At the r²SCAN level, Bi3 Pd1 (#166) (no spin) shows an average volume per atom of 29.2 Å³/atom.

At the r²SCAN level, Mo3 Ta2 W4 (#129) shows an average volume per atom of 16.2 Å³/atom.

At the r²SCAN level, Ta4Pt2C3 (P-3m1) (no spin) shows an average volume per atom of 13.0 Å³/atom.

At the r²SCAN level, Al1 Cu1 Se4 Zn2 (#121) shows an average volume per atom of 22.2 Å³/atom.